First-principles data

crystal  symmetry  system  theory  remark  result
InGaS3  P61, No. 169  P_{S} (site 2 of 3), sublattice concentration 1/18  DFT (r2SCAN)  -  total spin moment per cell 1 μB; maximum site-projected spin moment 0.427 μB
CaCu4In  F-43m, No. 216  Zr_{Ca}, sublattice concentration 1/4  TM  doubtful: it includes the strain energy of another functional's geometry  ΔE_sub -0.51 eV
Hf2NbSb  P4/mmm, No. 123  Ti_{Nb}, sublattice concentration 1/8  SevenNet-l3i5 (machine-learned potential)  -  ΔE_sub -0.19 eV
SrSnS3  Cmcm  -  evGW0@r2SCAN  -  theoretical maximum bandgap in the neighbourhood of the Fermi energy 1.296 eV; theoretical HOMO-LUMO energy gap ΔEHL 1.296 eV
TiNbSi4(110) slab  C2/m, No. 12  film thickness 10.2 Å  DFT (r2SCAN)  -  density of states within about 0.2 eV of the Fermi energy 0.406 states/eV per atom
Mn4AuSiC2  P-6m2, No. 187  neutral Si_{Au}, pure-element reservoirs, 32-atom supercell  DFT-PBEsol  -  energy of formation -0.28 eV
Cd2SnSiAs4  I-4  -  DFT-PBEsol  -  lowest ω_opt(Γ) (< 0 if imaginary) 42.37 cm-1
ErZn  -  thin (110)-oriented layer, ~7 Å thick, outermost Er replaced by Y  DFT-PBEsol  -  E_vac − EF 3.67 eV
ordered W0.5Mo0.5SSe  C2/m, No. 12  2D slab, 1-layer  rVV10  -  cleavage energy 0.43 J m-2
FeCo2Pt3  Cm, No. 8  -  EAM (force field)  doubtful  V/N 13.0 Å3/atom
InGaSb2  Pmc21  -  DFT (r2SCAN)  -  lattice parameter a 4.463 angstrom; lattice parameter b 7.751 angstrom; lattice constant c 7.375 angstrom; density 5.572 g/cm3; mean NN distance 2.700 angstrom; minimum distance between any two atoms 2.652 angstrom
SrTl2O2  R-3m, No. 166  2D slab, 1-layer  DFT (LDA)  doubtful: it includes the strain energy of another functional's geometry  enthalpy of formation -1.66 eV atom⁻¹
Hg2ZnSe3  P3m1, No. 156  neutral V_{Se} (next to 3 Hg and 1 Zn), simulation box of 24 atoms  MN12-SX  -  theoretical maximum bandgap in the neighbourhood of the Fermi energy 0.681 eV; theoretical HOMO-LUMO energy gap ΔEHL 0.681 eV
hexagonal YSi2(10-11) slab  -  film thickness 15.7 Å  MS-PBEl  -  density of states within about 0.2 eV of the Fermi energy 0.516 states/eV per atom
ordered Hf0.5Ti1.5CSe  P3m1, No. 156  -  DFT (r2SCAN)  -  lattice parameter a 3.318 angstrom; lattice constant c 11.81 angstrom
ordered Mg0.8Zn0.2In(100) slab  P-1, No. 2  film thickness 10.1 Å  DFT-PBEsol  -  E_vac − EF 3.76 eV
PdCuSn  I4/mmm, No. 139  -  OFR2  doubtful: it includes the strain energy of another functional's geometry  enthalpy of formation -0.25 eV atom⁻¹
double perovskite Sr2AlTaO6  Fm-3m, No. 225  In_{Ta}, sublattice concentration 1/4  MS0  doubtful  total spin moment per cell 1.999 μB
CoCuAl12  Cmmm, No. 65  -  r2SCAN-L  -  theoretical band gap Eg 0.00 eV
KMgAuSe2  P2/c, No. 13  neutral Mg_{i}, pure-element reservoirs, 30-atom supercell  DFT-PBEsol  -  energy of formation 0.38 eV
Hf2Ti2SnS10  -  sheet  WC  -  electron affinity 5.74 eV
FeCo2Pt  P4mm  -  PET-OMat-S (machine-learned potential)  -  compression modulus 182 GPa
CsBr3  R-3m  S substituting for Br (2-fold site), 1 in 24  DFT-PBEsol  -  total spin moment per cell 1 μB; maximum site-projected spin moment 0.497 μB
Fe2Co3  -  (0001) film, about 10 Å thick ({111} on the underlying cubic axes), with Mn for the outermost Fe  PBEsol+SOC  doubtful  E_vac − EF 5.41 eV
TlIn3Cu2Cl4Br4  Amm2, No. 38  -  DFT (r2SCAN)  -  density of states within about 0.4 eV of the Fermi energy 0.450 states/eV per atom
TaCo3  P63/mmc, No. 194  Cu_{Co}, sublattice concentration 1/18  DFT-PBEsol  -  ΔE_sub 0.44 eV
Sc4Ni5Zn  P4/mmm, No. 123  -  DFT (r2SCAN)  -  enthalpy of formation -0.43 eV atom⁻¹
ordered In0.5Al0.5P0.25Sb0.75(010) slab  Cm, No. 8  film thickness 6.6 Å  DFT-PBEsol  -  surface formation energy 0.59 J m-2
Y3Rh2NiIn3(10-10) slab  P-62m, No. 189  film thickness 19.3 Å  DFT (r2SCAN)  -  mean NN distance 2.779 angstrom; distance between the top and bottom atomic planes of the slab 17.80 angstrom; minimum distance between any two atoms 2.654 angstrom
Ca2Pt4ZnSn3  P-4m2, No. 115  neutral V_{Pt} (site 2 of 3), simulation box of 30 atoms  hybrid DFT (HSE06)  -  density of states within about 0.4 eV of the Fermi energy 0.384 states/eV per atom
Sr2RhCuO6  -  (100) film, about 10 Å thick, with N for the outermost O  DFT-PBEsol  -  theoretical band gap Eg 0.00 eV
ZrNb3Ti2Ge4  Amm2, No. 38  -  TPSS  doubtful: it includes the strain energy of another functional's geometry  enthalpy of formation -0.68 eV atom⁻¹